Within r²SCAN, Sr2In3N2 (C2/m) is found to have a cell volume per atom of 22.1 Å3/atom. Li4Mg3HgHf2O10 (C2) was studied in HSE, where its calculated smallest valence-to-conduction band separation at the same k-point equals 4.20 eV and its calculated electronic band gap Eg with SOC included equals 4.05 eV.